First-principles data

crystal	symmetry	case	experimental value	method	remark	result
Cl2 Hf1 Te2	C2/m	(001)-oriented surface, 12.9 Å film	-	WC	doubtful: it includes the strain energy of another functional's geometry	surface energy 0.07 J/m^2
D022 NbAl3	I4/mmm	Rh substituting for Nb, 1 in 9	-	AM05	-	average DOS within approximately ±0.4 eV of the Fermi level 0.200 states/eV per atom
Ca3PdGa3Ge2	P-62m	(10-10) surface, 6.0 Å film	-	MS-PBEl	-	electron work function 3.20 eV
Hf1 S4 Sb1	C2/m	2D sheet, 2 layers	-	r²SCAN+D3(BJ)	-	cleavage energy E_cl 0.33 J/m^2
Mn1 O4 W1	P-1	-	-	PBEsol+DMFT	-	largest persistent d-electron local moment in the paramagnet 4.701 μB; largest equal-time local magnetic moment of any d shell 4.734 μB
Hf2 Si1	I4/mcm	nickel dopant on a hafnium site (NiHf), 25% Ni	-	AM05	-	average DOS within approximately ±0.4 eV of the Fermi level 0.705 states/eV per atom
Ru8Si3Ge9	P1	-	-	r2SCAN	-	average distance between Si and its 2 nearest neighbours 2.377 angstrom
BaPt4In6	I-42m	(001) surface, 10.0 Å film	-	HSE06	doubtful	average DOS within approximately ±0.2 eV of the Fermi level 0.599 states/eV per atom
Cl1 Lu1 O3 Se1	Pnma	(010)-oriented surface, 6.8 Å film	-	r2SCAN	-	surface energy 0.46 J/m^2
Hf3 S4 Se6 Ti2	Cm	2D sheet, 1 layer	-	HSE06+D3(BJ)	-	calculated lowest direct bandgap 0.903 eV
Cu5 Ge1	R32	-	-	revTPSS	-	average DOS within approximately ±0.4 eV of the Fermi level 0.274 states/eV per atom
Cr2 Cu1 Se4	I41/amd	-	Cr2 Cu1 Se4 (spinel, Fd-3m): ordered moment = 2.8079 μB (for Cr, 4.2 K, B site)	r2SCAN	-	average DOS within approximately ±0.4 eV of the Fermi level 0.296 states/eV per atom; spin polarisation near the Fermi level 51.50 %; largest local magnetic moment (spin contribution) 3.026 μB
Al3 As2 Ga1 In2 P4	C2	-	-	r²SCAN+SOC	doubtful	electron effective mass m* 0.32 m0
Al3 Pt4 Zn1	I4/mmm	-	-	PBEsol	-	mean atomic volume 14.2 Å^3/atom
Ag9 Ca2 Sr1	C2/m	neutral interstitial calcium (Ca_i), 36-atom cell	-	OFR2	-	average DOS within approximately ±0.4 eV of the Fermi level 0.448 states/eV per atom
Cd5 S4 Se2 Zn1	P3m1	neutral sulfur vacancy (VS) (site 4 of 4), 36-atom cell	-	r2SCAN	-	average outward displacement of the defect's nearest neighbors -0.418 angstrom; largest displacement of a host atom 0.789 angstrom
ZrTa2	P63/mmc	(10-10) surface, 14.4 Å film	-	r²SCAN+D3(BJ)	-	electron work function 3.85 eV
ilmenite MgTiO3	-	(10-11)-oriented surface, 12.5 Å film	-	PBEsol	-	surface energy 1.41 J/m^2
tugtupite (Na4BeAlSi4O12Cl)	-	neutral silicon vacancy (VSi), 46-atom cell	-	r2SCAN	-	average outward displacement of the defect's nearest neighbors 0.163 angstrom; largest displacement of a host atom 0.383 angstrom
Fe5 Ga1	C2/m	-	-	PBEsol	-	average DOS within approximately ±0.2 eV of the Fermi level 0.678 states/eV per atom; spin polarisation near the Fermi level 5.78 %; largest local magnetic moment (spin contribution) 2.284 μB
N3 Nb1 Sr2	C2/c	(001)-oriented surface, 12.5 Å film	-	r2SCAN	-	electron affinity 1.87 eV
Mo1 Ta6	I4/mmm	(001)-oriented surface, 11.5 Å film	-	WC	-	electron work function 3.20 eV
Mg1 Pt8	I4/mmm	(110)-oriented surface, 5.9 Å film	-	HISS	-	electron work function 5.55 eV
Ge1 Th2	-	film with its surfaces parallel to the (101) planes, about 12 Å thick	-	HSE06	-	calculated energy band gap 0.00 eV
Cd1 Hg3 Mg1 Te5	Imm2	(010)-oriented surface, 9.2 Å film	-	MS1	-	ionization potential 5.19 eV
Ta7Nb7V7C12P2	R3	far pair	-	PBEsol	-	average DOS within approximately ±0.4 eV of the Fermi level 0.489 states/eV per atom
rock-salt InP	-	tungsten dopant on an indium site (WIn), 1 in 16	-	rVV10	doubtful: it includes the strain energy of another functional's geometry	substitution energy 0.14 eV
CsGeTaS5	P-1	(100) surface, 13.2 Å film	bulk CsGeTaS5 (triclinic): band gap = 1.99 eV	HSE06	-	calculated energy band gap 2.23 eV
V2CS	R-3m	I substituting for S, 1 in 7	-	WC+SOC	-	average DOS within approximately ±0.4 eV of the Fermi level 0.700 states/eV per atom
Nb2 S8 Sn1 Ti1	-	neutral sulfur vacancy (VS) (site 6 of 8) in a sheet, 36-atom cell, from the pure elements	-	PBEsol	-	defect formation enthalpy ΔH_f 0.72 eV
Au7Ag2	P-31m	(0001) surface, 14.2 Å film	-	r²SCAN+D4+SOC	doubtful	electron work function 5.10 eV
IrNi3Si4	R3	Co substituting for Ni, 1 in 12	-	r²SCAN+rVV10	doubtful: it includes the strain energy of another functional's geometry	substitution energy -0.30 eV